Calculated properties

Within DFT (PBEsol), the band of the bend of OH bonded to two In (one mode per cell) at the reacting site before the step O-H* + MoO2Cl2 → O-MoO2Cl* + HCl on hydroxylated bixbyite In2O3(111), with 3.4 bridging OH per nm² (1.8 nm² cell) (remark: not checked against measurements) is found to have an integrated IR absorption intensity per cell, polarised along the surface normal of 0.1 km/mol. Within harmonic transition-state theory on r2SCAN+rVV10//rev-vdW-DF2, Ru(CH₂C(CH)CH₂)* → Ru* + CH₂C(CH)CH₂* on Ru(0001) (remark: the same calculation in rev-vdW-DF2 missed its lab check on barriers) is found to have a log10(k1/s⁻¹), forward step, T = 200 °C of 5.0, a log10(k1/s⁻¹), forward step, T = 300 °C of 6.4, a log10(k1/s⁻¹), forward step, T = 400 °C of 7.4 and a log10 kb (s⁻¹ per site, unit coverages) at 300 °C of 8.4. Within r2SCAN on r2SCAN+rVV10 geometries, a free-standing HfO₂ slab (parent phase: polar orthorhombic Pca21, orientation: (101), cation layers: 8) (polarization along c, NH substituted for O on both surfaces, 3 per surface per 36 Å² cell) (remark: not checked against measurements) is found to have an energy of the parent bulk crystal relative to the bulk monoclinic (P21/c) phase of 61.7 meV per cation. An interstitial arsenic atom in Pb₂ZrTiO₆ (lead zirconate titanate 50/50) (space group R3m, #160) was studied in r2SCAN meta-GGA (remark: the spin is unsure; a lower state may be missing), where its unpaired electron number in the q = +5 state equals 0.0, its unpaired electron number in the q = +3 state equals 0.0, its unpaired electron number in the q = +2 state equals 1, its unpaired electron number in the q = +1 state equals 0.0, its unpaired electron number in the q = -1 state equals 0.0 and its As local moment for q = +2 (PAW sphere) equals 0.24 Bohr magnetons. Within r2SCAN meta-GGA, interstitial-type O defect near the boundary of non-crystalline Al₂O₃ on non-crystalline InGaZnO₄ (1.5 Å deep in the amorphous InGaZnO₄ measured from interface #1, number of bonds: 1 to O for charge +2 e, 1 to Al and 1 to Ga for charge -2 e) (remark: one site in one model; includes a wider rearrangement of the stack; not converged with the cell's size; the same calculation in HSE06 missed its lab check) is found to have a defect effective U parameter centered on charge state +1 of 0.71 eV. Within ωB97M-V//ωB97X-D3(BJ), gaseous TaF4(NHtBu) (name: (tert-butylamido)tetrafluorotantalum) is found to have an E(anion, optimized) − E(anion, neutral geometry) of -0.47 eV. Within DFT-LDA, a rutile-based superlattice of TiO₂ and HfO₂ layered parallel to the (110) plane (2/2 cation-layer stacking, stress-free P1̄ structure, ideal rutile axes, a ≤ b, monodomain, clamped-cell response at 0 K) (remark: the same calculation in r2SCAN+rVV10 missed its lab check; undoped rutile TiO2 comes out much too soft) is found to have a lowest principal static dielectric constant of 24.5, a middle eigenvalue of the static dielectric tensor of 43.4 and a highest principal value of the static permittivity tensor of 83.1. Within r2SCAN meta-GGA, aluminum on a lattice site complexed with aluminum on a lattice site in elemental silicon-I (charge-state-specific ground-state geometry) is found to have a lowest eigenvalue of the elastic dipole tensor in charge state -1, with the Fermi level at the VBM (positive for lattice expansion) of 1.9 eV, a median eigenvalue of Pij for q = -1 and EF = Ev (positive = lattice expansion) of 9.1 eV and a highest principal component of the elastic dipole tensor, P_max (charge state -1, Fermi level at the valence band maximum, positive for expansion of the host) of 9.1 eV. the aqueous cleavage of the Ge-H bond of GeH(GeH3)2-H (a cluster model of germanium) by HF2⁻ with NH4⁺ (reactants plus 3 explicit H2O, preformed etchant complex conc. 1 M, direct non-adduct route) was studied in ωB97M-V/SMD//B3LYP-D4 (remark: this method missed its lab check; ωB97M-V's barriers for Ge and SiGe are far above those from measured etch rates), where its ΔG‡ component at 25 °C from the electronic energy in vacuum equals 117.7 kJ mol⁻¹, its solvation part of ΔG_act (continuum model, T = 25 °C) equals -35.1 kJ mol⁻¹, its vibrational zero-point term in the activation Gibbs energy at T = 25 °C equals -1.2 kJ mol⁻¹, its thermal enthalpy contribution to the Gibbs free energy of activation at 25 °C equals 3.3 kJ mol⁻¹ and its −TΔ‡S (25 °C) equals 46.7 kJ mol⁻¹. one Ir atom on free-standing monolayer 1H-MoS2 with one S vacancy in the upper face (where it lands from above) was studied in r2SCAN+rVV10 (remark: this method missed its lab check), where its height above the mid-plane of the sheet equals 1.77 Å. HfCl₄ adsorption on fluorinated rutile-phase GeO₂(110) (5.6 F_t and 5.6 F_br per nm²) (adsorbed as the whole molecule, 0.93 per square nanometre) was studied in RPBE-D3//r2SCAN+rVV10 (remark: not checked against measurements; depends on the slab's thickness), where its adsorption energy, negative when adsorption is favourable equals -0.32 eV. the gas-phase dissociation AcOMe⁻ (in loosely held pieces) → OAc + CH3⁻ (parent molecule: methyl acetate) was studied in ωB97M-V//ωB97X-D3(BJ) (remark: not checked against measurements; the ion is at best metastable), where its dissociation energy at 0 K equals 3.35 eV. An interstitial cobalt atom in alpha-gallium sesquioxide (space group R3̄c, #167) was studied in DD-RSH-CAM (remark: a lower state may be missing; a charge may not be stable; the carriers may be the host's own; a further charge may be stable; this method missed its lab check), where its q_max (stable charge states) equals 4 e. Within BEEF-vdW on rescaled rev-vdW-DF2 geometries, Ge in place of one W atom 1.2 Å below the Si-terminated tetragonal WSi2(112) surface (Ge relaxes off the site) (remark: the same calculation in rev-vdW-DF2 missed its lab check on pure metals; a host atom moved far off its site; metastable, as the impurity lies lower away from the site) is found to have a substitution energy E_sub (Ge on the W site, elemental solid reference states) of 2.66 eV and an E_segr from a like site at 5.1 Å depth to this site (negative if exothermic) of -1.45 eV. Within a collision-limit estimate on PBE0-D3(BJ), the gas-phase reaction ZrCl2(OH)2 → ZrCl(OH)2 + Cl (remark: not checked against measurements) is found to have an upper bound on log10(k∞/s⁻¹) at 200 °C of -37.0, an upper bound on log10(k∞/s⁻¹) at 300 °C of -27.7 and an upper bound on log10(k∞/s⁻¹) at 400 °C of -21.2. An O atom (neighbours Zn at 1.95 Å (which has 3 O), Zn at 1.96 Å (4 O), In at 2.18 Å (4 O); 2.54 Å from the defect) at an O vacancy (charge +1; the missing O was bonded to 1 In and 2 Zn; nearest metals Zn at 1.5 Å, In at 2.0 Å, Zn at 2.6 Å, Zn at 3.3 Å and Zn at 3.4 Å) in amorphous In-Ga-Zn-O (In:Ga:Zn = 2:1:3) was studied in LAK on r2SCAN geometries (remark: not checked against measurements; a learned potential made the glass; it may ionize in a larger cell; this form is never the stable one in HSE06), where its Fermi contact coupling A_iso of ¹⁷O equals -118 MHz, its ¹⁷O hyperfine principal value (smallest in magnitude) equals -99.0 MHz, its ¹⁷O hyperfine coupling Ayy (intermediate-magnitude principal value) equals -99.0 MHz and its largest-magnitude principal component of the oxygen-17 hyperfine interaction equals -155 MHz. the surface reaction AlH₃Cl(ads) + NiCl(ads) → AlH₂Cl(ads) + NiHCl(ads) on Al/Ni-terminated NiAl(110) was studied in harmonic transition-state theory on rev-vdW-DF2 (remark: this method missed its lab check on barriers), where its log10 of the forward reaction rate per site in s⁻¹ at unit coverages and 200 °C equals 9.8, its log10 of the forward reaction rate per site in s⁻¹ at unit coverages and 300 °C equals 10.4, its log10 of the forward reaction rate per site in s⁻¹ at unit coverages and 400 °C equals 10.8 and its log10 kb (s⁻¹ per site, unit coverages) at 300 °C equals 8.7. polar orthorhombic Hf₀.₅Zr₀.₅O₂ (space group 29) with cation-site Ca at 3.12% and compensating O vacancies on 1.56% of the O sublattice ((001) film, -1% biaxial strain, Zr₁₆Hf₁₅CaO₆₃ SQS cell, homogeneous polarization switching with polar and spacer layers interchanged) was studied in DFT-LDA (remark: the same calculation in r2SCAN+rVV10 missed its lab check; real films switch at far lower fields), where its intrinsic Ec from the steepest slope of the path (forward) equals 9.4 MV/cm and its Ec (intrinsic, max. path slope, backward) equals 9.0 MV/cm. a shorted capacitor of polar (Pca21) Hf0.5Zr0.5O2 (111) between Ru(0001) electrodes (6 cation planes thick, ordered alloy, hcp Ru strained to fit the film, abrupt single-domain model, polarization counted from cubic fluorite) was studied in LDA on r2SCAN+rVV10 geometries (remark: not checked against measurements), where its electric field in the film perpendicular to the interfaces (positive in the polarisation direction) equals 1.2 MV/cm. A full inhibitor layer of (dimethylamino)dimethyl(3,3,3-trifluoropropyl)silane (bound by SiMe2(C2H4CF3)(NMe2) + H* → SiC5H10F3* + C2H7N) on amorphous SiO2 with 4.1 OH per nm² (1.45 nm² cell, 2.1 molecules per nm²) was studied in r2SCAN+rVV10 (remark: one patch of a glass that a learned potential made; the slab has a lower form), where its average Si-O distance in the surface bonds equals 1.67 Å, its mean Bader charge summed over the atoms of a molecule's largest adsorbed fragment equals 0.86 e and its change in cell dipole moment relative to the uninhibited surface, positive with the positive end outward equals 0.14 e Å. the gas-phase dissociation AlMe(PH3)⁻ → Al(PH3)⁻ + CH3 was studied in ωB97M-V//ωB97X-D3(BJ) (remark: not checked against measurements; more diffuse functions might bind the anion more; the ion is at best metastable), where its dissociation energy at 0 K equals 2.55 eV. A Zn atom (bonded to 4 O; 3.43 Å from the defect) at interstitial H (charge -1; as H on metal; nearest metals Zn at 1.7 Å, In at 1.9 Å, Zn at 2.7 Å, Ga at 2.9 Å and Zn at 3.4 Å) in amorphous In-Ga-Zn-O (In:Ga:Zn = 1:1:2) was studied in r2SCAN meta-GGA (remark: such values missed their lab check; a learned potential made the glass; usually not the lowest form at this charge; includes a lasting rearrangement of the glass), where its C_Q(⁶⁷Zn) equals 20.4 MHz and its asymmetry parameter η of the electric field gradient tensor equals 0.75. the oxidative attack of H₂O₂ on the Si–Ge bond of the SiH(OH)₂–GeH₃ cluster model of SiGe in water (stepwise oxidative pathway, 1 M etchant, 3 added explicit waters) was studied in PBE0-D3(BJ)/SMD//B3LYP-D4 (remark: this method missed its lab check), where its Gibbs energy change ΔG for forming the prereaction complex from the separated reactants at 25 °C equals 18.1 kJ mol⁻¹, its Gibbs free energy at 25 °C of adduct intermediate Int1 referenced to the infinitely separated reactants equals 74.7 kJ mol⁻¹, its second-intermediate free energy referenced to the free reactants (adduct, 25 °C) equals 52.3 kJ mol⁻¹, its Gibbs energy of the third transition state relative to the separated reactants (Ge-O forms, Si-Ge breaks, O-O breaks and H transfer, 25 °C) equals 75.8 kJ/mol and its Gibbs free energy of the product complex relative to the separated reactants at 25 °C equals -445.5 kJ mol⁻¹. Within r2SCAN+rVV10, polar orthorhombic (Pca21) HfO₂ with Ce on 6.25% of the cation sites ((111) film, in-plane biaxial strain +2%, a single quasi-random Hf₃₀Ce₂O₆₄ configuration) is found to have a Q_Bader(Ce), mean of 2.42 e, a Q_Bader(Hf), mean of 2.73 e and a Q_Bader(O), mean of -1.36 e.